| Formula | Symmetry | System | Method | Remark | Result | experiment |
|---|---|---|---|---|---|---|
| Li9Al4 | P-1 | - | PBE+D3 | - | electronic DOS in a window of about ±0.4 eV centered on the Fermi energy 0.255 states/eV per atom | - |
| rutile magnesium fluoride | P4_2/mnm | gold substitutional on magnesium, +1.5% biaxial strain in the (001) plane, 1/8 doping | DFT-PBE | - | cell spin magnetic moment 1 Bohr magnetons; largest local spin magnetic moment μ_spin 0.646 Bohr magnetons | - |
| triclinic MgCd2ZnTe3Se | P1 | - | MACE-MPA-0 (machine-learned potential) | - | bulk elastic modulus 39 GPa | - |
| Sn3Ge3P7N | P-6 | - | MACE-MPA-0 (machine-learned potential) | - | single-crystal elastic constant C44 5.75 GPa; highest phonon frequency at q = 0 for the cell used in the calculation 577.5 cm⁻¹ | - |
| wurtzite aluminum antimonide(10-10) surface | - | 11.3 Å thick layer | DFT-PBEsol | - | calculated direct band gap 1.016 eV | bulk AlSb (F-43m): smallest direct gap = 2.3 eV (300 K) |
| monoclinic silica(0 1 0) surface | Cc | 13.1 Å thick layer | DFT-PBEsol | - | surface formation energy 1.86 J/m² | SiO2 (amorphous): mean surface energy = 0.26 J/m² (296 K, total surface energy, anhydrous, heat of solution) |
| CsCl-type CoFe | - | - | DFT-PBEsol | - | electronic DOS in a window of about ±0.2 eV centered on the Fermi energy 0.732 states/eV per atom; average v_F 3.814 10⁵ m/s; spin polarisation near the Fermi level -56.70 %; largest local spin magnetic moment μ_spin 2.746 Bohr magnetons | ordered moment = 3 μB (CuZn type, for Fe, ordered state) |
| Ti3Te4 | C2/m | - | DFT-PBE | - | lattice parameter a 14.40 angstrom; unit-cell parameter b 3.811 angstrom; length of lattice vector c 7.079 angstrom; ρ 6.404 g/cm^3; mean distance to the closest neighbouring atom 2.759 angstrom; lattice angle β of the conventional cell 119.2 deg | - |
| monoclinic Si2GeN4 | P2_1/m | oxygen substitutional on nitrogen (site 2 of 4), 1 out of 16 | WC | doubtful: it includes the strain energy of another functional's geometry | ΔE_sub 0.64 eV | - |
| tetragonal Co2GaAl(1 1 0) surface | P4/mmm | 8.0 Å thick layer | DFT-PBEsol | - | electronic DOS in a window of about ±0.2 eV centered on the Fermi energy 0.729 states/eV per atom | - |
| orthorhombic PtNiGeSi(1 0 0) surface | Pmn2_1 | 7.0 Å thick layer | DFT-PBE | - | work function Φ 4.63 eV | - |
| orthorhombic B6P4SbAs | C222 | - | DFT-PBEsol | doubtful | orientationally averaged electronic relative permittivity ε_r,∞ 10.01; orientationally averaged refractive index in the long-wavelength limit 3.163 | - |
| Si6C4SnGe | P1 | - | MACE-MPA-0 (machine-learned potential) | - | θ_D^el 516.8 K | - |
| monoclinic TaSnSe4 | P2/m | - | PBE+D3(BJ) | - | lowest zone-center optical phonon frequency (negative if imaginary) 29.07 cm⁻¹ | - |
| Zn2PI | - | neutral vacancy on the iodine sublattice in a sheet, relative to the pure elements, supercell of 36 atoms | PBE+D3 | doubtful: it includes the strain energy of another functional's geometry | energy of formation 2.60 eV | - |
| wurtzite magnesium telluride(10-10) surface | - | 7.9 Å thick layer | PBE+D3 | - | calculated direct band gap 2.539 eV | bulk MgTe (β, wurtzite, P63mc): band gap = 3.49 eV (direct) |